DFT results

Task: estimate the r2SCAN meta-GGA result for K₅H₃F₂ (space group C2/m).
Answer: electron band mass 0.99 m_0

Q: What does HSE06 hybrid DFT give for Al₃P₂Sb (space group Imm2)?
A: The calculated band gap Eg is 1.31 eV.

Q: What does r2SCAN meta-GGA give for a (0001) slab of Fe₃Pt intermetallic (space group P6₃/mmc) (10.6 Å thick film)?
A: The magnetization M is 2.33 Bohr magnetons per atom.

Task: estimate the DD-r2SCANH result for substitutional Ge on the O site (next to 1 Sn) in Ruddlesden-Popper barium orthostannate (space group I4/mmm) (1 out of 20).
Answer: calculated largest Eg near the Fermi energy 2.707 eV, calculated gap between the highest occupied and lowest unoccupied levels 2.707 eV, cell spin magnetic moment 2 Bohr magnetons and largest on-site spin moment 0.739 Bohr magnetons

Task: estimate the rVV10 result for a sheet of WSSe (space group Pnma) (2-layer stack) (remark: doubtful).
Answer: electron band mass 0.63 m_0

Q: What does OFR2 give for substitutional C on the N site in Ti₃GaN₂ (titanium gallium nitride) (space group P6₃/mmc) (1 out of 16)?
A: The density of states within about 0.4 eV of the Fermi energy is 0.480 states/eV per atom.

Task: estimate the HSE06 hybrid DFT result for Mg₂AuAg intermetallic (space group Fm3̄m).
Answer: density of states within about 0.4 eV of the Fermi energy 0.242 states/eV per atom

Task: estimate the r2SCAN meta-GGA result for NbW7 (space group R-3m).
Answer: density of states within about 0.4 eV of the Fermi energy 0.381 states/eV per atom

Task: estimate the HSE06 hybrid DFT result for FeCoSb₄ (iron cobalt antimonide) (space group P2/m).
Answer: calculated band gap Eg 0.00 eV

Task: estimate the HSE06 hybrid DFT result for a (1 1 0) slab of Mg₂PtSn intermetallic (space group P4/mmm) (6.6 Å thick film) (remark: doubtful: it includes the strain energy of another functional's geometry).
Answer: specific surface energy 0.88 J/m2

Task: estimate the r2SCAN meta-GGA result for SrSbAsO₆ (space group P312) (remark: doubtful).
Answer: hole eff. mass (directional harmonic avg.) 4.452 m_0

Task: estimate the HSE06 hybrid DFT result for a (0 1 0) slab of Au₄Cu₂Zn₃ intermetallic (space group C2/m) (5.7 Å thick film).
Answer: calculated band gap Eg 0.00 eV